According to r²SCAN+rVV10, the (001) surface of Zr2BN (space group Cmcm) (12.7 Å film) has a density of states within about 0.2 eV of the Fermi level of 0.346 states/eV per atom.
According to PBEsol, a (110) slab of Mn2FePdNi2 (space group P4mm) (7.7 Å thick film) has a density of states within about 0.2 eV of the Fermi level of 0.766 states/eV per atom, a spin polarisation near the Fermi level of -49.30 % and a largest spin moment on one atom of 3.968 μB.
According to r2SCAN, the (11-20) surface of Y2TeS (space group R3m) (4.0 Å film) has a density of states within about 0.2 eV of the Fermi level of 0.820 states/eV per atom.
According to r2SCAN, a (110) slab of Mg4Sn3 (space group Immm) (7.9 Å thick film) (remark: doubtful) has a density of states within about 0.2 eV of the Fermi level of 0.459 states/eV per atom.
At the r2SCAN level, a (10-10) slab of Mg5Bi (~8 Å thick ({11-20} of the parent hexagonal lattice), outermost Mg replaced by In) (remark: doubtful) shows a density of states within about 0.2 eV of the Fermi level of 0.351 states/eV per atom.
At the PBEsol level, Ti3In (space group Fm-3m) shows a density of states within about 0.2 eV of the Fermi level of 1.364 states/eV per atom, a mean Fermi velocity of 1.896 10⁵ m/s, a spin polarisation near the Fermi level of -6.28 % and a largest spin moment on one atom of 0.975 μB.
According to PBEsol, a (001) slab of ordered InAs0.6Sb0.4 (space group C2/m) (13.1 Å thick film) has a density of states within about 0.2 eV of the Fermi level of 0.451 states/eV per atom.
At the r2SCAN level, YZnNiGe2 (space group I-4m2) shows a density of states within about 0.2 eV of the Fermi level of 0.222 states/eV per atom.
According to PBEsol, a (110) slab of Ti3S (space group Cmcm) (9.4 Å thick film) has a density of states within about 0.2 eV of the Fermi level of 0.863 states/eV per atom.
According to PBEsol, a (10-10) slab of Zr3Ti3Ge2Si (space group P-62m) (6.1 Å thick film) has a density of states within about 0.2 eV of the Fermi level of 1.334 states/eV per atom.
According to r2SCAN, a (100) slab of La4RuIr (space group Cmmm) (18.8 Å thick film) has a density of states within about 0.2 eV of the Fermi level of 0.647 states/eV per atom.
At the LDA level, VSnS2Se2 (space group P2/m) shows a density of states within about 0.2 eV of the Fermi level of 0.614 states/eV per atom, a spin polarisation near the Fermi level of 11.44 % and a largest spin moment on one atom of 0.335 μB.
At the PBEsol level, Ti6MnP2 (space group P-62m) shows a density of states within about 0.2 eV of the Fermi level of 1.137 states/eV per atom, a shear modulus (Hill average) of 73.43 GPa, a Young's modulus (Hill average) of 191.2 GPa, an elastic constant C11 of 263.7 GPa, an elastic constant C12 of 122.9 GPa and an elastic constant C13 of 117.7 GPa.
At the r2SCAN level, a (010) slab of SrPt2InSb (space group P2_1/m) (4.5 Å thick film) shows a density of states within about 0.2 eV of the Fermi level of 0.443 states/eV per atom.
According to MS0, a (110) slab of HfZrAg (space group P4/mmm) (9.0 Å thick film) has a density of states within about 0.2 eV of the Fermi level of 1.253 states/eV per atom.
According to HSE06, a (110) slab of MgZr2Mo (space group P4/mmm) (9.6 Å thick film) has a density of states within about 0.2 eV of the Fermi level of 0.910 states/eV per atom.
According to r2SCAN, L12 Ni3Sn (space group Pm-3m) has a density of states within about 0.2 eV of the Fermi level of 0.677 states/eV per atom and a mean Fermi velocity of 1.520 10⁵ m/s.
According to HSE06, a (001) slab of rock salt InSe (space group Fm-3m) (17.4 Å thick film) has a density of states within about 0.2 eV of the Fermi level of 0.371 states/eV per atom.
At the PBEsol level, the (100) surface of La2Al2Ge (space group Cmcm) (4.1 Å film) (remark: doubtful: the cells may differ in a second way, such as a distortion that only some of them made, so their differences needn't come from the stated change) shows a density of states within about 0.2 eV of the Fermi level of 0.812 states/eV per atom.
At the HSE06 level, a (100) slab of NbPd (thickness t ≈ 9 Å (ordered-cell indices), Ta substitution at the outermost Nb sites) shows a density of states within about 0.2 eV of the Fermi level of 0.758 states/eV per atom.
At the r²SCAN+rVV10 level, a (110) slab of CrTiZrN3 (space group I4mm) (6.5 Å thick film) shows a density of states within about 0.2 eV of the Fermi level of 0.261 states/eV per atom, a spin polarisation near the Fermi level of 25.96 % and a largest spin moment on one atom of 2.992 μB.
At the LDA level, a (001) slab of IrAl3 (space group Cmcm) (12.7 Å thick film) shows a density of states within about 0.2 eV of the Fermi level of 0.433 states/eV per atom.
According to HSE06, a (11-20) slab of Zr2Nb2CN3 (space group R3m) (4.8 Å thick film) has a density of states within about 0.2 eV of the Fermi level of 0.352 states/eV per atom.
According to r²SCAN+SOC, Mg3IrCu (space group Cmcm) has a density of states within about 0.2 eV of the Fermi level of 0.389 states/eV per atom.
According to r²SCAN+D3(BJ), a (101) slab of Ti5RhPd4 (space group P4/mmm) (8.4 Å thick film) has a density of states within about 0.2 eV of the Fermi level of 1.116 states/eV per atom.
At the HSE06 level, Pd5NiGeSi2 (space group Amm2) shows a density of states within about 0.2 eV of the Fermi level of 0.166 states/eV per atom.
At the HISS level, a (001) slab of Ru2CoAl2 (space group I4/mmm) (21.1 Å thick film) shows a density of states within about 0.2 eV of the Fermi level of 0.239 states/eV per atom, a spin polarisation near the Fermi level of 12.94 % and a largest spin moment on one atom of 2.441 μB.
According to SG4, WSi3C4 (space group Cm) has a density of states within about 0.2 eV of the Fermi level of 0.371 states/eV per atom.
At the LDA level, TaAu5 (space group Amm2) shows a density of states within about 0.2 eV of the Fermi level of 0.435 states/eV per atom.
According to LDA, a two-dimensional (2D) nanosheet of PVS4 (space group C2/m) (2-layer stack) has a density of states within about 0.2 eV of the Fermi level of 0.456 states/eV per atom and a largest spin moment on one atom of 0.004 μB.
At the LDA level, a (100) slab of SrPdZnSn2 (thickness t ≈ 9 Å (ordered-cell indices), Pt substitution at the outermost Pd sites) (remark: doubtful) shows a density of states within about 0.2 eV of the Fermi level of 0.549 states/eV per atom.
According to r²SCAN+SOC, a (11-20) slab of TaWMo4Al2 (space group R-3m) (11.1 Å thick film) (remark: doubtful) has a density of states within about 0.2 eV of the Fermi level of 0.919 states/eV per atom.